Simulation summary

Ir_Ga in β-gallium oxide (on the Ga site with 6 O neighbours at a mean 2.00 Å, net spin 2 μB at charge +2 and 1 μB at charge +1) was studied in HSE06 hybrid DFT (remark: such barriers missed their lab check, and real ones can be far lower), where its classical capture barrier from the configuration-coordinate curves (electron capture at charge +2) equals 1.77 eV and its Marcus capture barrier (electron capture at charge +2) equals 1.85 eV.

Within r2SCAN meta-GGA, the O_i–Al_Si complex in silicon-I (net spin 0 μB at charge +1 and 1 μB at charge 0) (remark: one charge is never the lowest (negative U); one charge would lose its carrier to a band; one vibration describes it poorly; from an extrapolated curve; such barriers missed their lab check, and real ones can be far lower) is found to have a classical capture barrier from the configuration-coordinate curves (electron capture at charge +1) of 0.01 eV.

Be_Al in corundum (alumina) (net spin 1 μB at charge 0 and 0 μB at charge -1) was studied in DD-r2SCAN (remark: from an extrapolated curve; such barriers missed their lab check, and real ones can be far lower), where its classical capture barrier from the configuration-coordinate curves (hole capture at charge -1) equals 0.10 eV.

A vacancy of C next to interstitial H in 4H-SiC (P63mc) (on the hexagonal site of C, net spin 0 μB at charge +3 and 1 μB at charge +2, in a metastable form at charge +3) was studied in HISS (remark: one charge is never the lowest (negative U); one vibration describes it poorly; such barriers missed their lab check, and real ones can be far lower), where its classical capture barrier from the configuration-coordinate curves (hole capture at charge +2) equals 0.23 eV and its Marcus capture barrier (hole capture at charge +2) equals 0.06 eV.

V_Sn in rutile tin dioxide (net spin 1 μB at charge -3 and 0 μB at charge -4) was studied in HISS (remark: an unsure charge correction; from an extrapolated curve; such barriers missed their lab check, and real ones can be far lower), where its classical capture barrier from the configuration-coordinate curves (hole capture at charge -4) equals 0.66 eV.

Within r2SCAN meta-GGA, C_Si in beta-silicon nitride (net spin 1 μB at charge -3 and 0 μB at charge -4) (remark: one charge is never the lowest (negative U); it has rearranged away from the named sites; the same atoms are lower as another defect; an unsure charge correction; the carrier changes its orbital on the way; such barriers missed their lab check, and real ones can be far lower) is found to have a classical capture barrier from the configuration-coordinate curves (electron capture at charge -3) of 0.70 eV, a Marcus capture barrier (electron capture at charge -3) of 0.36 eV and a Marcus capture barrier (hole capture at charge -4) of 1.09 eV.

The H_i–V_Zn complex in wurtzite zinc oxide (P63mc) (net spin 1 μB at charge 0 and 0 μB at charge -1) was studied in HSE06 hybrid DFT (remark: such barriers missed their lab check, and real ones can be far lower), where its classical capture barrier from the configuration-coordinate curves (electron capture at charge 0) equals 0.23 eV.

Al on As's site in zinc-blende AlAs (F-43m) (net spin 0 μB at charge +4 and 1 μB at charge +3) was studied in DD-r2SCAN (remark: one charge is never the lowest (negative U); from an extrapolated curve; such barriers missed their lab check, and real ones can be far lower), where its classical capture barrier from the configuration-coordinate curves (electron capture at charge +4) equals 1.86 eV.

Within HSE06 hybrid DFT, a vanadium dopant on a Ti site in anatase titanium dioxide (I41/amd) (net spin 1 μB at charge +2 and 0 μB at charge +1) (remark: the same atoms are lower as another defect; the host also self-traps holes; from an extrapolated curve; such barriers missed their lab check, and real ones can be far lower) is found to have a classical capture barrier from the configuration-coordinate curves (hole capture at charge +1) of 0.07 eV and a Marcus capture barrier (hole capture at charge +1) of 0.07 eV.

Within DD-r2SCAN, N_O in A-type lanthanum oxide (net spin 2 μB at charge +3 and 1 μB at charge +2) (remark: one charge is never the lowest (negative U); from an extrapolated curve; such barriers missed their lab check, and real ones can be far lower) is found to have a classical capture barrier from the configuration-coordinate curves (electron capture at charge +3) of 1.66 eV.

Os_Al in w-aluminum nitride (net spin 2 μB at charge -1 and 3 μB at charge -2) was studied in HISS (remark: such barriers missed their lab check, and real ones can be far lower), where its classical capture barrier from the configuration-coordinate curves (electron capture at charge -1) equals 0.00 eV.

The P_Ge–Bi_Ge complex in germanium-I (net spin 0 μB at charge +2 and 1 μB at charge +1) was studied in HISS (remark: one charge is never the lowest (negative U); the pair isn't bound at some charges; from an extrapolated curve; such barriers missed their lab check, and real ones can be far lower), where its classical capture barrier from the configuration-coordinate curves (electron capture at charge +2) equals 0.31 eV, its Marcus capture barrier (electron capture at charge +2) equals 0.13 eV and its Marcus capture barrier (hole capture at charge +1) equals 0.08 eV.

Zn_Zr in monoclinic zirconia (net spin 0 μB at charge 0 and 1 μB at charge -1) was studied in DD-r2SCAN (remark: one charge is never the lowest (negative U); one vibration describes it poorly; the carrier changes its orbital on the way; the host also self-traps holes; from an extrapolated curve; such barriers missed their lab check, and real ones can be far lower), where its classical capture barrier from the configuration-coordinate curves (hole capture at charge -1) equals 0.27 eV and its Marcus capture barrier (hole capture at charge -1) equals 0.26 eV.

Within r2SCAN meta-GGA, La_Hf in polar orthorhombic hafnium oxide (Pca21) (net spin 3 μB at charge +2 and 2 μB at charge +1) (remark: the same atoms are lower as another defect; the spin is unsure; one charge would lose its carrier to a band; from an extrapolated curve; such barriers missed their lab check, and real ones can be far lower) is found to have a classical capture barrier from the configuration-coordinate curves (hole capture at charge +1) of 0.31 eV and a Marcus capture barrier (hole capture at charge +1) of 0.31 eV.

Within r2SCAN meta-GGA, Co_Zn in zinc-blende ZnTe (net spin 3 μB at charge 0 and 2 μB at charge -1) (remark: from an extrapolated curve; such barriers missed their lab check, and real ones can be far lower) is found to have a classical capture barrier from the configuration-coordinate curves (electron capture at charge 0) of 0.39 eV.

Within HISS, the As_N–As_N complex in wurtzite gallium nitride (P63mc) (net spin 1 μB at charge +1 and 0 μB at charge 0) (remark: such barriers missed their lab check, and real ones can be far lower) is found to have a classical capture barrier from the configuration-coordinate curves (electron capture at charge +1) of 1.00 eV, a Marcus capture barrier (electron capture at charge +1) of 1.44 eV, a classical capture barrier from the configuration-coordinate curves (hole capture at charge 0) of 0.49 eV and a Marcus capture barrier (hole capture at charge 0) of 0.29 eV.

Within HISS, a vacancy of Zr in ZrSiO4 (I41/amd) (net spin 1 μB at charge -1 and 0 μB at charge -2) (remark: one charge is never the lowest (negative U); from an extrapolated curve; such barriers missed their lab check, and real ones can be far lower) is found to have a classical capture barrier from the configuration-coordinate curves (hole capture at charge -2) of 0.06 eV.

Sc_Hf in ordered Hf0.5Zr0.5O2 (Pc) (net spin 2 μB at charge +1 and 1 μB at charge 0) was studied in HSE06 hybrid DFT (remark: the same atoms are lower as another defect; the host also self-traps holes; from an extrapolated curve; such barriers missed their lab check, and real ones can be far lower), where its classical capture barrier from the configuration-coordinate curves (hole capture at charge 0) equals 0.08 eV and its Marcus capture barrier (hole capture at charge 0) equals 0.09 eV.

Within HSE06 hybrid DFT, Hg_Ti in tetragonal strontium titanate (net spin 0 μB at charge 0 and 1 μB at charge -1, in a metastable form at charge 0) (remark: one charge is never the lowest (negative U); depends on the cell's size; may include a distortion of the host itself; such barriers missed their lab check, and real ones can be far lower) is found to have a classical capture barrier from the configuration-coordinate curves (electron capture at charge 0) of 0.23 eV, a Marcus capture barrier (electron capture at charge 0) of 0.32 eV, a classical capture barrier from the configuration-coordinate curves (hole capture at charge -1) of 0.00 eV and a Marcus capture barrier (hole capture at charge -1) of 0.00 eV.

Re_Mo in 2H-molybdenum disulfide (net spin 0 μB at charge +1 and 1 μB at charge 0) was studied in r2SCAN meta-GGA (remark: such barriers missed their lab check, and real ones can be far lower), where its classical capture barrier from the configuration-coordinate curves (hole capture at charge 0) equals 0.37 eV.

The V_Ga–As_Ga complex in ZB gallium arsenide (net spin 0 μB at charge -1 and 1 μB at charge -2) was studied in HISS (remark: such barriers missed their lab check, and real ones can be far lower), where its classical capture barrier from the configuration-coordinate curves (electron capture at charge -1) equals 0.01 eV, its Marcus capture barrier (electron capture at charge -1) equals 0.01 eV and its Marcus capture barrier (hole capture at charge -2) equals 2.15 eV.

Re_Ga in CuAu-I ordered In0.5Ga0.5As (net spin 1 μB at charge +1 and 0 μB at charge 0) was studied in DD-r2SCAN (remark: such barriers missed their lab check, and real ones can be far lower), where its classical capture barrier from the configuration-coordinate curves (electron capture at charge +1) equals 0.05 eV, its Marcus capture barrier (electron capture at charge +1) equals 0.05 eV, its classical capture barrier from the configuration-coordinate curves (hole capture at charge 0) equals 0.63 eV and its Marcus capture barrier (hole capture at charge 0) equals 0.56 eV.

Within r2SCAN meta-GGA, Bi_Y in cubic yttrium oxide (Ia-3) (on the Y site with 6 O neighbours at a mean 2.28 Å, net spin 1 μB at charge +1 and 0 μB at charge 0) (remark: one charge is never the lowest (negative U); such barriers missed their lab check, and real ones can be far lower) is found to have a classical capture barrier from the configuration-coordinate curves (electron capture at charge +1) of 1.78 eV and a Marcus capture barrier (electron capture at charge +1) of 2.06 eV.

Within r2SCAN meta-GGA, Sn_P in zinc-blende gallium phosphide (net spin 1 μB at charge 0 and 0 μB at charge -1) (remark: such barriers missed their lab check, and real ones can be far lower) is found to have a classical capture barrier from the configuration-coordinate curves (electron capture at charge 0) of 1.54 eV and a Marcus capture barrier (hole capture at charge -1) of 0.06 eV.